Simulation summary

single adatom of Zn at a step of type A (square microfacet) on Rh(111)
functional: transition-state theory on PBEsol
remark: the same calculation in r2SCAN+rVV10 missed its lab check on barriers
jump rate per path over the step edge to the lower terrace at 25 °C: 2.9e+07 s⁻¹
jump rate per path over the step edge to the lower terrace at 100 °C: 2.7e+08 s⁻¹
jump rate per path over the step edge to the lower terrace at 250 °C: 3.5e+09 s⁻¹
jump rate per path over the step edge to the lower terrace at 400 °C: 1.4e+10 s⁻¹

HfSiO4 (amorphous), reaction Si-O + HBr → Si-Br + H-O of one molecule with one Si-O bond, attack on the Si of one SiO4 unit, at a 1.6 Å bond selected for a low-lying TS and product, leaving O shared by 2 Si at an angle of 130°
functional: transition-state theory on r2SCAN+rVV10
remark: not checked against measurements; a learned potential made the glass; other bonds change too; may be several orders of magnitude too high; the search is unsure in glasses with a metal; the highest of 2 saddles; the attacked bond doesn't fully break; a higher saddle may lie on the way; no tunnelling or back reaction
base-10 logarithm of the per-bond reaction rate in s⁻¹ under equilibrium with the gas phase (p = 1 bar, T = 25 °C): -3.6

a-InGaZnO (In:Ga:Zn = 10:1:1), O atom (bonded to 4 In; 3.34 Å from the defect) at an O vacancy (charge 0; the missing O was bonded to 4 In; nearest metals In at 1.7 Å, In at 2.0 Å, In at 2.5 Å, In at 2.9 Å and Zn at 3.7 Å)
functional: LAK on r2SCAN geometries
remark: such values missed their lab check; a learned potential made the glass; the sign means little, as η is near 1
¹⁷O C_Q: 2.28 MHz

a-InGaZnO (In:Ga:Zn = 1:4:1), Ga atom (neighbours O at 1.86, 1.96, 2.01 and 2.03 Å; H at 1.57 Å; nearest metal Ga at 2.90 Å; 1.57 Å from the defect) at an O vacancy with one H 2.6 Å away (charge -1; as H on metal; the missing O was bonded to 1 In and 2 Ga; the metals nearest to the vacant site are Ga at 1.4 Å, In at 1.9 Å, Ga at 2.1 Å, Zn at 3.1 Å and Ga at 3.4 Å)
functional: r2SCAN
remark: such values missed their lab check; a learned potential made the glass; metals trap two of the electrons, and in HSE06 such forms are almost never as stable as charge +1
C_Q (e²qQ/h) of ⁷¹Ga: -26.7 MHz
η (EFG): 0.72

pristine Ni(111) slab, band of the antisymmetric Mo-O stretch of O bonded to Mo and Ni (one mode per cell) at the reacting site after the step MoO2Cl2 → MoO2Cl* + Cl*, cell covering 0.8 square nanometres
functional: r2SCAN+rVV10
remark: not checked against measurements; the product may have lower forms
infrared intensity I_⊥ (per cell, field perpendicular to the surface plane): 0.1 km/mol

SiHCl3 adsorbed on fluorinated rutile SnO2(110), with 4.7 terminal F and 4.7 bridging F per nm², coverage 0.78 per nm², reacted: split into SiF2Cl2 (with F2 from the surface, unbound) and HCl (unbound), 1 Si-H and 1 Si-Cl bonds opened and 1 Cl-H bond formed
functional: rev-vdW-DF2//r2SCAN+rVV10
remark: not checked against measurements; electrons probably enter the slab's conduction band, so it's sensitive to the cell and method; depends on the slab's thickness; other products may be lower
energy of reactive adsorption from the gas phase, negative for exothermic adsorption: -1.85 eV

a 5-atom Sb cluster on α-cristobalite SiO2(101) with 2.4 OSiMe3 and 2.4 OH per nm², unreacted with the surface
functional: r2SCAN+rVV10
remark: this method missed its lab check; may include a change of the surface itself; an atom lies within the surface; the flat form isn't level
heaped or upright form energy, taken relative to the flat-lying form: -1.42 eV

hydroxylated m-ZrO2(001) (7.5 bridging OH nm⁻²), reaction O-H* + Ta(NMe2)5 → O-Ta(NMe2)4* + HNMe2 (first ligand exchange), cell cross-section 1.07 nm² parallel to the surface
functional: r2SCAN+rVV10
Ta-O internuclear distance across the new bond in the optimized product structure: 2.11 Å